DFT results

Compound & Space group & Case & Theory & Remark & Result \\
\hline
the reaction SiF3* → SiF2* + F* on Ni/Si-terminated NiSi(111) & - & - & RPBE//rev-vdW-DF2 & not checked against measurements & ΔE of reaction with adsorbates at infinite separation -0.23 eV \\
one added water molecule (whole or as two hydroxyls) in amorphous In-Zn oxide (In:Zn = 1:3) & - & charge 0, as two hydroxyls, with O bonded to Zn at 1.95 Å, Zn at 2.09 Å, Zn at 2.13 Å, and O bonded to Zn at 2.01 Å, In at 2.19 Å, Zn at 2.46 Å & DFT-r2SCAN & a learned potential made the glass & ω_max of the defect (harmonic, host fixed) 3403 1/cm; mean atoms-in-molecules (AIM) charge of that oxygen -1.29 e \\
a-InGaZnO (In:Ga:Zn = 1:2:1) with one O atom replaced by Cl & - & O site, d(O–Ga) = 1.84, 1.87 Å and d(O–Zn) = 2.33 Å in the pristine structure, EF = E_CBM, chemical potentials from ½Cl2 and ½O2 & HISS & a learned potential made the glass; not checked against measurements; one site in one model & E_form, charge state +1 1.63 eV; E_form, charge state -1 2.98 eV \\
amorphous GeO2 & - & reaction Ge-O + H2 → Ge-H + H-O of one molecule with one Ge-O bond, at one 1.77 Å bond picked for a low transition state and for a low product, with the attacked Ge bonded to 4 O, and the leaving O to 2 Ge at an angle of 114° to the bond & r²SCAN on r²SCAN+rVV10 geometries & the same calculation in r2SCAN+rVV10 missed its lab check on reaction energies; a learned potential made the glass; reducing the cations instead may be far more favourable & reaction energy relative to the gas-phase molecule and the pristine glass (negative = exothermic) -0.67 eV \\
iPrOH adsorbed on bare θ-TaN(0001), ending in Ta & - & non-dissociative adsorption, θ = 1.12 nm⁻² & r²SCAN+rVV10 & the surface is metastable, as it has a lower form; at best metastable, as a reacted form is lower in r2SCAN+rVV10 & surface distortion energy 0.11 eV; molecular deformation energy on adsorption 0.08 eV; adsorbate-slab interaction energy, excluding deformation energies -1.49 eV; nonlocal dispersion contribution to the adsorption energy -0.34 eV \\
thermal ALD of Ir on Ir(111) from Ir(CH2CHCHCH2)Cp, then NH3, then H2 & - & doses: 10 Pa for 2 s then 100 Pa for 10 s then 100 Pa for 10 s, with 5 s purges & a mean-field microkinetic model on rev-vdW-DF2 (worse than guessing on published processes) & this model missed its lab check; the model has no sink for the precursor's carbon, so any that stays limits growth; no growth of Ir; that may be false, as this functional puts deposition too far uphill; not yet steady & net Ir atom uptake per ALD cycle at 100 °C 0.019 atoms/nm² \\
GaInZnO4 & R3m & Na_In center, ordered model, q = -2, n_def = 1×10²⁰ cm⁻³, T = 300 K, BTE-RTA without phonon-carrier scattering & HSE06 (partly with r²SCAN force constants) + T-matrix and Boltzmann transport & the same calculation in r2SCAN missed its lab check on dopants that give free carriers; the defect's scattering is probably a little low; the change in the bonds probably reaches beyond the atoms calculated; the real, disordered material conducts heat much less well & frequency at which the cumulative κL reaches 50% of its total 1.6 THz; MFP at the 50% point of the phonon thermal conductivity accumulation function 200 nm \\
*CH2CHCH2 + *O → *CH2CCH2 + *OH on Mo(321) & - & - & harmonic transition-state theory on RPBE//rev-vdW-DF2 & - & common logarithm of the rate constant of the forward reaction in s⁻¹ per site, at 200 °C and unit coverages -5.3; common logarithm of the rate constant of the forward reaction in s⁻¹ per site, at 300 °C and unit coverages -2.1; common logarithm of the rate constant of the forward reaction in s⁻¹ per site, at 400 °C and unit coverages 0.1; log10 of the site-normalized backward rate constant in s⁻¹ at unit coverages, 300 °C 5.1 \\
Si & Fd-3m & Cl interstitial at the Lomer dislocation, Burgers vector 1/2⟨110⟩, line along ⟨110⟩, glide plane (001), core structure: 5/7 ring, one defect per 15.4 Å of line & HSE06 on r²SCAN geometries & not checked against measurements; the crystal between the cell's cores is strongly sheared & thermodynamically stable defect charge state at the core, midgap Fermi level 1 e; lowest-formation-energy charge state in the bulk crystal, EF at midgap 1 e; Fermi level above the bulk VBM at which the defect in the bulk changes between charge states +1 and 0 1.10 eV \\
amorphous InGaZnO_x (In/Ga/Zn molar ratio 5/1/6) & - & In atom (with a share of the trapped electrons; neighbours O at 2.18, 2.25 and 2.27 Å; nearest metal Zn at 2.56 Å; 3.16 Å from the defect) at an O vacancy holding one H (charge -1; as H on metal; the missing O was bonded to 2 In and 2 Zn; nearest metals Zn at 1.9 Å, In at 2.1 Å, In at 2.1 Å, Zn at 2.5 Å and In at 3.2 Å) & LAK on r²SCAN geometries & such values missed their lab check, which had only other elements; a learned potential made the glass; it may ionize in a larger cell; metals trap two of the electrons, and in HSE06 such forms are almost never as stable as charge +1 & ¹¹⁵In NMR quadrupolar coupling parameter C_Q -348 MHz; EFG asymmetry parameter η 0.75 \\
GaN & - & O_N–V_Ga, charge 0, spin 1, about Cs symmetry, nucleus: Ga with 4 N at 1.93 to 1.94 Å, 1.93 Å from the atom with the most spin, mean of 2 alike & r²SCAN on HSE06 geometries & the ground state is unsure; the isotropic part lacks core polarization; in a test radical the isotropic part was over 25% off the all-electron value & Fermi contact term for ⁶⁹Ga -49.5 MHz; ⁶⁹Ga anisotropic hyperfine parameter b (A∥ = a + 2b) 1.75 MHz \\
SiO2 (amorphous, ordinary density, from bond switching) & - & one H2 molecule & r²SCAN on r²SCAN+rVV10 geometries & not checked against measurements; the glass is a bond-switching model & median lowest-site insertion energy E_ins (5 cells, free-gas reference, negative = bound) -0.04 eV \\
B2 BePd & - & - & RPBE & not checked against measurements; the lattice has imaginary phonons at 295 K in one or more functionals & spin-summed Fermi surface area 38.0 Å⁻²; average Fermi velocity 8.05 ×10⁵ m/s; N(EF) 0.541 states/(eV atom) \\
gaseous NiMe⁺ & - & triplet, cation of: methylnickel & ωB97X-D3(BJ) & - & zero-point vibrational energy 0.940 eV; lowest harmonic wavenumber ν̃_min 511 1/cm; highest harmonic frequency ω_max 3186 1/cm \\
gas-phase reaction Ag(NEt2) → Ag(NHEt) + C2H4 & - & - & ωB97M(2)//PBE0-D3(BJ) & not checked against measurements & heat of reaction at 298 K (ΔH, negative if exothermic) 86.7 kJ mol⁻¹ \\
amorphous InGaZnO_x (In/Ga/Zn molar ratio 1/3/2) & - & O atom (bonded to 1 In and 2 Ga; 3.64 Å from the defect) at an O vacancy holding one H (charge -1; as H on metal; the missing O was bonded to 3 Ga; nearest metals Ga at 1.6 Å, Ga at 1.8 Å, Ga at 2.1 Å, Ga at 3.4 Å and Ga at 3.6 Å) & DFT-r2SCAN & not checked against measurements; a learned potential made the glass; metals trap two of the electrons, and in HSE06 such forms are almost never as stable as charge +1; without the cell's charged background, about 0.2 eV higher per unit of positive charge; with the core hole its sign may differ & initial-state O 1s core-level binding energy shift relative to the O average in the defect-free film -0.35 eV; change in the atom's initial-state O 1s binding energy on introducing the defect -0.18 eV \\
first transition state in the aqueous cleavage of the Si-C bond of Si(OH)3-CH2SiH3 (a cluster model of SiC or SiCO) by water & - & 4 further explicit waters, in pure water, associative path; at this point: Si-O forms and 2 H transfers & ωB97M-V/SMD//B3LYP-D4 & - & Wiberg bond index of the Si–C bond to the leaving group 0.73; partial charge on the central Si from IAO population analysis 1.76 e; intrinsic atomic orbital (IAO) charge of the departing carbon -1.11 e; Wiberg index for the partially formed Si-O bond 0.49 \\
antipolar orthorhombic (Pbca) ZrO2 with Sn on 3.12% of cation sites and uncompensated O vacancies on 3.12% of O sites & - & zero stress, one Zr31SnO62 special quasirandom structure (SQS) & DFT-PBEsol & not checked against measurements & total energy relative to the ferroelectric orthorhombic phase (Pca21) -1.8 meV per formula unit \\
gas-phase oxygen transfer Rh(acac)(CO) + N2O → RhO(acac)(CO) + N2 & - & acac: acetylacetonate & PBE0-D3(BJ)//ωB97X-D3(BJ) & the same calculation in ωB97M-V missed its lab check on activation energies; part of the path wasn't followed, so the barrier may be higher & H(TS) − H(separated reactants) at 298 K on the triplet (S = 1) surface 97.9 kJ mol⁻¹ \\
amorphous InGaZnO_x (In/Ga/Zn molar ratio 3/1/2) & - & O atom (bonded to 2 In and 1 Zn; to 2 In and 2 Zn without the defect; 2.47 Å from the defect) at interstitial H (charge +1; as a hydroxyl; nearest metals Zn at 2.5 Å, In at 2.5 Å, Zn at 2.7 Å, In at 2.8 Å and Ga at 3.5 Å) & HSE06 on r²SCAN geometries & such values missed their lab check; a learned potential made the glass; includes a lasting rearrangement of the glass & ¹⁷O C_Q 6.12 MHz \\
gas-phase reaction CH2CHCHCHCCH → CH2CHCHCCCH + H & - & - & a collision-limit estimate on PBE0-D3(BJ) with Lindemann falloff & not checked against measurements & log10 of the upper limit to the rate constant in s⁻¹ at 300 °C in 100 Pa of N2 -19.1 \\
gaseous SnCl(PMe3) & - & name: chloro(trimethylphosphine)tin & ωB97M-V//ωB97X-D3(BJ) & not checked against measurements; a ground state's spin is unsure & adiabatic EA with the anion optimized to a complex of weakly interacting fragments 0.66 eV \\
OH-terminated amorphous Al2O3 (7.2 OH nm⁻²) & - & reaction Mo(C6H6)2 → Mo(C6H6)* + C6H6 at a full inhibitor layer of (dimethylamino)trimethylsilane (bound by SiMe3(NMe2) + H* → SiC3H9* + C2H7N; 2.7 per nm²), less one molecule per cell,, cell footprint 1.11 nm² & HSE06-D3(BJ)//r²SCAN+rVV10 & not checked against measurements; from a constrained structure, not a true saddle; one patch of a glass that a learned potential made; the slab has a lower form; the true top may be higher & activation barrier from the adsorbed state 1.50 eV \\
adsorbed SiF4 on bare Pt(111) & - & non-dissociative adsorption, θ = 0.94 nm⁻² & r²SCAN+rVV10 & - & net QTAIM charge of the adsorbate -0.04 e; adsorption-induced work function change -0.11 eV \\
isolated system of one neutral xenon atom and one neutral rhenium atom & - & lowest state identified, spin-unrestricted SCF & scalar-relativistic r²SCAN & - & total spin squared ⟨S²⟩ at an interatomic distance of 1.5 Å 3.77; total spin squared ⟨S²⟩ at an interatomic distance of 1.6 Å 3.77; total spin squared ⟨S²⟩ at an interatomic distance of 1.8 Å 3.78; total spin squared ⟨S²⟩ at an interatomic distance of 2 Å 3.77; total spin squared ⟨S²⟩ at an interatomic distance of 2.2 Å 8.78; total spin squared ⟨S²⟩ at an interatomic distance of 2.4 Å 8.78 \\
gaseous SnCl3(OtBu) & - & name: (tert-butoxo)trichlorotin & ωB97M-V//ωB97X-D3(BJ) & - & chlorine 3p content of the orbital containing the added electron in the relaxed negative ion 42 %; tin 5s content of the orbital containing the added electron in the relaxed negative ion 34 %; tin 5p content of the orbital containing the added electron in the relaxed negative ion 14 %; oxygen 2p content of the orbital containing the added electron in the relaxed negative ion 4 %; RMS radius of the excess-electron orbital in the relaxed anion 2.3 Å \\
substrate-free Hf0.5Zr0.5O2 film 5 cation layers thick, cut parallel to the (101) plane of the tetragonal P42/nmc crystal & - & uncapped, strained -1.5% along both in-plane axes, Hf and Zr each occupying every other cation plane, face indexed on a 3.6 × 3.6 × 5.2 Å lattice & r²SCAN+rVV10 & not checked against measurements & average bond length d_avg of O coordinated to 3 metal atoms at the surface with positive polarization charge 2.21 Å; ⟨q_Bader⟩ of O_3c at the positive polar surface -1.34 e; average bond length d_avg of O coordinated to 4 metal atoms at the surface with positive polarization charge 2.19 Å; ⟨q_Bader⟩ of O_4c at the positive polar surface -1.34 e \\
ZnO & - & N_O–H_i, charge 0, Cs symmetry, local vibrational mode: the highest of 3, mainly a stretch of N-H & DFT-r2SCAN & - & harmonic frequency shift on replacing the defect's hydrogen with deuterium -888.0 1/cm; harmonic frequency ratio r = ω(H)/ω(D) for deuterium substitution of the defect's hydrogen 1.368; harmonic wavenumber shift Δν for ¹⁵N-for-¹⁴N substitution at the defect's nitrogen atom -7.3 1/cm \\
gaseous Ir(MeCp)(cod)⁺ & - & doublet, cation of: (1,5-cyclooctadiene)(methylcyclopentadienyl)iridium & ωB97X-D3(BJ) & - & zero-point vibrational energy 8.139 eV \\
aqueous conversion of [Ce(C2H4NO2)(H2O)7]²⁺ (tricapped trigonal prismatic, doublet, ligand bound by 2 carboxyl O) to [Ce(C2H4NO2)(H2O)7]²⁺ (square antiprismatic, doublet, ligand bound by 1 carboxyl O) & - & ligand, in any protonation state: glycinate & PBE0-D3(BJ)/SMD//B3LYP-D4 with no outer waters & not checked against measurements & change in standard Gibbs free energy at 25 °C -9.3 kJ mol⁻¹ \\
monoclinic HfO2 & - & Li_i center, charge 0, spin 1/2, about C1 symmetry, nucleus: Hf with 7 O at 2.05 to 2.23 Å, 3.3 Å from the atom with the most spin & PBEsol on HSE06 geometries & hardly checked against measurements for such a metal; this charge is never the stable one; the orbital term is left out, and may be large; the isotropic part lacks core polarization & A_iso(¹⁷⁷Hf) 17.3 MHz; axial hyperfine constant b of hafnium-177 with A∥ = a + 2b -1.05 MHz \\
shorted MIM structure with rhodium-terminated RhAl(001) plates and a (001)-oriented P4mm BaTiO3 insulator & - & ferroelectric thickness 17 cation layers, TiO2 terminal planes, CsCl-structure RhAl contacts strained to match the film, ideally abrupt interfaces, one domain & RPBE on r²SCAN+rVV10 geometries & the same calculation in HSE06 missed its lab check; the electrode is strained by up to 5.7%; carriers spilled into the film in r2SCAN+rVV10, so barriers and fields reflect a pinned band edge, not the interface & electron barrier height for polarization directed away from the interface 0.20 eV; φBn at the interface where P points from the film into the electrode -0.26 eV; depth of the valence-band maximum below the electrode Fermi level (P away from the interface) 1.70 eV; Schottky barrier for holes ΦBp (P toward the contact) 2.16 eV \\